DFT results

hexagonal PtSe [P6_3/mmc] | HSE | computed band gap: 0.00 eV
CaMnF6 [C2/m], (010) surface, 14.3 Å film | GGA-PBEsol | conduction band minimum below the vacuum level: 6.24 eV
tetragonal Pb2CdSSe2 (110) [I4mm], d_slab = 11.9 Å | mBEEF | VBM depth below vacuum: 4.76 eV
rhombohedral B2PSb [R3m], substitutional germanium on the phosphorus site (site 2 of 2), site fraction 1/18 | vdW-DF-cx (remark: doubtful: it includes the strain energy of another functional's geometry) | energy of substitution: 0.60 eV
monoclinic Ge2BiSb3Se8 [Pm] | HSE03 (remark: doubtful: it includes the strain energy of another functional's geometry) | mixing enthalpy with respect to R3m GeBi2Se4 and R3m GeSb2Se4: -0.939 meV per atom
trigonal ScRu3Sn2 (10-10) [P-3m1], d_slab = 3.9 Å | PBEsol+DMFT | largest persistent d-electron local moment in the paramagnet: 0.403 Bohr magnetons | maximum equal-time d-shell moment: 1.607 Bohr magnetons | quasi-particle mass in units of the bare band mass: 1.323
trigonal InMnVF6 [P312] | GGA-PBEsol | wavenumber of the lowest-lying optical phonon at the Brillouin zone centre (negative if imaginary): -586.6 cm-1
hexagonal Nb2CuZn3 [P6_3/mmc], substitutional aluminum on the zinc site, site fraction 1/18 | r²SCAN | unit-cell edge length a: 5.034 Å | c lattice constant: 7.908 Å | ⟨d⟩ from the doped site to its 12 NNs: 2.703 Å | per-atom volume change ΔV/V0: 0.178 %
tetragonal V8Ir (100) [I4/mmm], d_slab = 17.8 Å | HSEsol | WF: 3.91 eV
tetragonal ZrTa2Fe3 (110) [P4/mmm], d_slab = 8.6 Å | SevenNet-l3i5 (machine-learned potential) | specific surface energy: 1.69 J/m²
monoclinic SnInS2Br [P2_1/m] | HSE | computed band gap: 1.98 eV
rhombohedral ScZrPSe [R3m], neutral native selenium interstitial, relative to the pure elements, supercell of 52 atoms | SCAN+rVV10 (remark: doubtful: it includes the strain energy of another functional's geometry) | ΔEf: 2.71 eV